{"compound": "AsSeCl", "space_group": "P3m1, no. 156", "system": "2D sheet, layer count 1", "method": "mTASK", "remark": "doubtful", "VBM depth below vacuum [eV]": 5.67}
{"compound": "Cd3ZnS3Te (11-20) surface", "space_group": "P3m1, no. 156", "system": "film thickness 4.1 Å", "method": "r²SCAN", "VBM depth below vacuum [eV]": 6.24}
{"compound": "Pb2Sn2S3Te (100) surface", "space_group": "P-1, no. 2", "system": "film thickness 13.8 Å", "method": "r²SCAN+rVV10", "remark": "doubtful: the cells may differ in a second way, such as a distortion that only some of them made, so their differences needn't come from the stated change", "VBM depth below vacuum [eV]": 5.09}
{"compound": "ZnPS3", "system": "neutral V_P defect in a sheet, 30-atom supercell", "method": "r²SCAN", "remark": "doubtful", "VBM depth below vacuum [eV]": 5.44}
{"compound": "Rb4BeP2 (rubidium beryllium phosphide)", "space_group": "R-3m, no. 166", "system": "(11-20)-oriented surface, film thickness 11.5 Å", "method": "r²SCAN", "VBM depth below vacuum [eV]": 2.38}
{"compound": "HgGa4Sb4Te (11-20) surface", "space_group": "R3m, no. 160", "system": "film thickness 6.5 Å", "method": "optPBE-vdW", "VBM depth below vacuum [eV]": 4.88}
{"compound": "cuprite (cuprous oxide)", "system": "(311)-oriented surface, film thickness 5.1 Å", "method": "r²SCAN", "VBM depth below vacuum [eV]": 5.32, "observed": "Cu2O (Pn-3m): ionisation energy 5.15 eV (photoemission threshold)"}
{"compound": "FrLuS2 (francium lutetium sulfide)", "system": "(11-20)-oriented film, thickness t ≈ 8 Å (ordered-cell indices), K substitution at the outermost Fr sites", "method": "r²SCAN", "VBM depth below vacuum [eV]": 4.72}
{"compound": "KCuTe (potassium copper telluride)", "space_group": "P-6m2, no. 187", "system": "(11-20)-oriented surface, film thickness 15.4 Å", "method": "r²SCAN", "VBM depth below vacuum [eV]": 3.73}
{"compound": "TlMnSbI6 (11-20) surface", "space_group": "P312, no. 149", "system": "film thickness 7.5 Å", "method": "GGA-PBEsol", "VBM depth below vacuum [eV]": 5.83}
{"compound": "HgZnSSe (110) surface", "space_group": "P2221, no. 17", "system": "film thickness 8.1 Å", "method": "AM05", "VBM depth below vacuum [eV]": 5.59}
{"compound": "In2GaTeSe2", "space_group": "Cm", "system": "sheet, 1 layer", "method": "LDA", "remark": "doubtful", "VBM depth below vacuum [eV]": 5.63}
{"compound": "Cs4PtO4 (cesium platinum oxide)", "space_group": "I4/m, no. 87", "system": "(001)-oriented surface, film thickness 8.8 Å", "method": "r²SCAN", "VBM depth below vacuum [eV]": 2.40}
{"compound": "TeSe2", "space_group": "R-3m, no. 166", "system": "2D sheet, 5 layers thick", "method": "HSE06+D3", "VBM depth below vacuum [eV]": 5.80}
{"compound": "WSTe", "space_group": "Pmma, no. 51", "system": "2D sheet, layer count 1", "method": "TASK", "VBM depth below vacuum [eV]": 4.88}
{"compound": "WO2Cl2 (tungsten dichloride dioxide)", "space_group": "Cc, no. 9", "system": "2D sheet, layer count 1", "method": "MGGAC", "VBM depth below vacuum [eV]": 8.78}